Calculated properties

With rev-vdW-DF2, we obtain for Zr adatom on a freestanding 2H-MoSe2 monolayer (remark: the same atoms are lower as another defect; not checked against measurements) a binding energy of the free neutral atom to the sheet (positive if bound) of 2.61 eV.
With r2SCAN+rVV10, we obtain for Sn adatom on free-standing monolayer InSe (remark: not checked against measurements) a binding energy of the free neutral atom to the sheet (positive if bound) of 1.24 eV.
Calculations on an adatom of Cl on free-standing monolayer 2H-WTe2 with HSE06 (remark: not checked against measurements) yield a binding energy of the free neutral atom to the sheet (positive if bound) of 1.05 eV.